Simulation summary

RPBE on rescaled PBEsol geometries predicts that the step edge parallel to [010] between (100) terraces of molybdenum (Mo) [Im-3m, #229] (obtained from the unreconstructed stepped (701) surface with single-layer steps and 10.9 Å terraces) (remark: rough, as it depends on the slab's thickness; such dipoles came out smaller than the few measured ones) has a step-edge dipole p_step per unit cell along the step (positive if the work function drops) of 0.002 D.
RPBE on rescaled PBEsol geometries predicts that the close-packed steps, alternately of type A and type B, between (0001) terraces of elemental ruthenium (Ru) [P63/mmc, #194] (stepped (01-19) face without reconstruction, monolayer steps, 10.5 Å terrace width, two alternating step edges averaged) (remark: such dipoles came out smaller than the few measured ones) has a step-edge dipole p_step per unit cell along the step (positive if the work function drops) of 0.183 D.
PBEsol predicts that B-steps, running along a close-packed direction with triangular microfacets, on the (111) surface of platinum (Pt) [Fm-3m, #225] (obtained from the unreconstructed stepped (775) surface with single-layer steps and 15.2 Å terraces) (remark: such dipoles came out smaller than the few measured ones) has a step-edge dipole p_step per unit cell along the step (positive if the work function drops) of 0.152 D.
PBEsol predicts that the step (edge ∥ [011]) on the (100) surface (Al termination) of ruthenium monoaluminide (RuAl) [Pm-3m, #221] (unreconstructed, one layer high, from the vicinal (6 -1 1) surface with terraces 12.6 Å wide, third lowest-energy edge termination in PBEsol at midway chemical potentials, whose least coordinated atom is Al with 7 neighbours, with 1 fewer Al atom per period than the crystal and its terraces would have) (remark: such dipoles came out smaller than the few measured ones) has a step-edge dipole p_step per unit cell along the step (positive if the work function drops) of -0.898 D.
LDA on rescaled PBEsol geometries predicts that the step edge parallel to [1-10] between (110) terraces of copper (Cu) [Fm-3m, #225] (obtained from the unreconstructed stepped (9 9 -1) surface with single-layer steps and 16.1 Å terraces) (remark: rough, as it depends on the slab's thickness; such dipoles came out smaller than the few measured ones) has a step-edge dipole p_step per unit cell along the step (positive if the work function drops) of -0.034 D.
RPBE on rescaled PBEsol geometries predicts that the step along [010] on the (100) surface of TiN [Fm-3m] (unreconstructed, one layer high, from the vicinal (301) surface with terraces 6.3 Å wide) (remark: rough, as it depends on the slab's thickness; such dipoles came out smaller than the few measured ones) has a step-edge dipole p_step per unit cell along the step (positive if the work function drops) of -0.012 D.
r2SCAN+rVV10 on rescaled PBEsol geometries predicts that the step edge parallel to [1-10] between (110) terraces of nickel monoaluminide (NiAl) [Pm-3m, #221] (1 ML step without reconstruction, from vicinal (5 5 -1) (w_terrace = 14.3 Å), 2nd most stable step-edge termination at mid-range μ in PBEsol, CN_min = 7 (Ni), ΔN_Al = −0.5 per period referenced to bulk and terraces) (remark: such dipoles came out smaller than the few measured ones) has a step-edge dipole p_step per unit cell along the step (positive if the work function drops) of 0.149 D.
LDA on rescaled PBEsol geometries predicts that the open step along [11-2] on the (111) surface of CoSi2 (fluorite structure, unreconstructed, terrace ending in a whole Si-Co-Si layer, one layer high, from the vicinal (132) surface with terraces 7.5 Å wide, second lowest-energy edge termination in PBEsol at midway chemical potentials, whose least coordinated atom is Si with 5 neighbours, stoichiometric) (remark: such dipoles came out smaller than the few measured ones) has a step-edge dipole p_step per unit cell along the step (positive if the work function drops) of 0.258 D.
r2SCAN+rVV10 on rescaled PBEsol geometries gives the [11-2]-oriented open step edge on the (111) face of nickel disilicide (NiSi2) (fluorite structure, unreconstructed, terrace ending in a whole Si-Ni-Si layer, one layer high, from the vicinal (021) surface with terraces 3.8 Å wide, third lowest-energy edge termination in PBEsol at midway chemical potentials, whose least coordinated atom is Si with 4 neighbours, stoichiometric) (remark: such dipoles came out smaller than the few measured ones) a step-edge dipole p_step per unit cell along the step (positive if the work function drops) of -0.285 D.
r2SCAN+rVV10 on rescaled PBEsol geometries predicts that the step edge parallel to [011] between (100) terraces of aluminium (Al) [Fm-3m, #225] (obtained from the unreconstructed stepped (11 -1 1) surface with single-layer steps and 15.6 Å terraces) (remark: such dipoles came out smaller than the few measured ones) has a step-edge dipole p_step per unit cell along the step (positive if the work function drops) of 0.075 D.
r2SCAN+rVV10 on rescaled PBEsol geometries gives the A-type step on the (111) surface of scandium trialuminide (Al3Sc) (L12 structure, unreconstructed, one layer high, from the vicinal (223) surface with terraces 11.6 Å wide, second lowest-energy edge termination in PBEsol at midway chemical potentials, whose least coordinated atom is Al with 7 neighbours, with 0.33 fewer Sc atoms per period than the crystal and its terraces would have) (remark: such dipoles came out smaller than the few measured ones) a step-edge dipole p_step per unit cell along the step (positive if the work function drops) of 0.353 D.
RPBE on rescaled PBEsol geometries predicts that B-steps, running along a close-packed direction with triangular microfacets, on the (111) surface of elemental rhodium (Rh) [Fm-3m, #225] (obtained from the unreconstructed stepped (775) surface with single-layer steps and 14.6 Å terraces) (remark: such dipoles came out smaller than the few measured ones) has a step-edge dipole p_step per unit cell along the step (positive if the work function drops) of 0.179 D.
r2SCAN+rVV10 on rescaled PBEsol geometries gives the step edge parallel to [1-11] between (110) terraces of wolfram (W) [Im-3m, #229] (obtained from the unreconstructed stepped (3 2 -1) surface with single-layer steps and 6.4 Å terraces) (remark: such dipoles came out smaller than the few measured ones) a step-edge dipole p_step per unit cell along the step (positive if the work function drops) of 0.211 D.
PBEsol gives B-steps, running along a close-packed direction with triangular microfacets, on the (111) surface of iridium (Ir) [Fm-3m, #225] (obtained from the unreconstructed stepped (331) surface with single-layer steps and 5.5 Å terraces) (remark: such dipoles came out smaller than the few measured ones) a step-edge dipole p_step per unit cell along the step (positive if the work function drops) of 0.191 D.
RPBE on rescaled PBEsol geometries predicts that the step edge parallel to [001] between (110) terraces of tungsten silicide (WSi2) (C11b structure, unreconstructed, one layer high, from the vicinal (210) surface with terraces 6.8 Å wide) (remark: such dipoles came out smaller than the few measured ones) has a step-edge dipole p_step per unit cell along the step (positive if the work function drops) of -0.537 D.
r2SCAN+rVV10 on rescaled PBEsol geometries gives the step edge parallel to [001] between (110) terraces of elemental tantalum (Ta) [Im-3m, #229] (obtained from the unreconstructed stepped (310) surface with single-layer steps and 4.6 Å terraces) (remark: such dipoles came out smaller than the few measured ones) a step-edge dipole p_step per unit cell along the step (positive if the work function drops) of 0.466 D.